Calculated properties

We ran r2SCAN on the (001) face of titanium tantalum nitride Ti4TaN4 (I4/m) and found that its surface energy is 1.65 J m⁻².